amorphous ternary oxide containing indium and gallium in a mole ratio of 1 to 2, Ga atom (bonded to 4 O; 3.62 Å from the defect) at an O vacancy (charge +2; the missing O was bonded to 3 Ga; nearest metals Ga at 1.9 Å, Ga at 2.2 Å, Ga at 2.6 Å, In at 2.8 Å and Ga at 3.1 Å); LAK on r2SCAN geometries (remark: such values missed their lab check; a learned potential made the glass; includes a lasting rearrangement of the glass); quadrupole coupling C_Q of ⁷¹Ga: 12.6 MHz
amorphous Ga₂O₃, Ga atom (bonded to 5 O; 2.91 Å from the defect) at interstitial H (charge +1; as a hydroxyl; nearest metals Ga at 2.5 Å, Ga at 2.5 Å, Ga at 2.7 Å, Ga at 2.9 Å and Ga at 3.1 Å); HSE06 on r2SCAN geometries (remark: such values missed their lab check; a learned potential made the glass); quadrupole coupling C_Q of ⁷¹Ga: -21.4 MHz